Simulation summary

Within r2SCAN+rVV10, RbCuGe2Te3 (P6_3/m, No. 176) is found to have a formation energy of -0.3 eV per atom. Cu3Ge2Sb5 (P3, No. 143) was studied in r2SCAN+rVV10, where its formation energy equals 0.1 eV per atom. FeSe (I-4m2, No. 119) was studied in r2SCAN, where its formation energy equals -0.3 eV per atom. Experiment gives FeSe (P4/nmm) a formation enthalpy of -75.3 kJ/mol (298 K). Fe2NbIn (Fm-3m) was studied in r2SCAN+rVV10, where its formation energy equals 0.0 eV per atom.